Computed values

According to HSE, a W-site Hf next to a Se-site O in an unsupported 2H-WSe2 monolayer (remark: such sites, shapes and spins missed their lab check) has an O Bader charge, charge state -1 of -1.22 e, a net spin polarization N_↑ − N_↓ in the -2 charge state of 0.0 μ_B, a nearest-neighbour Hf–O distance in charge state -2 of 2.11 Å, a Hf Bader charge, charge state -2 of 1.96 e, a nearest-neighbour O–W distance in charge state -2 of 2.04 Å and an O Bader charge, charge state -2 of -1.22 e. At the r2SCAN+rVV10 level, a neutral O atom on As's site in clean GaAs(110) (1.35 nm² cell) shows a Bader partial charge on oxygen in the 6th atomic layer of -1.29 e.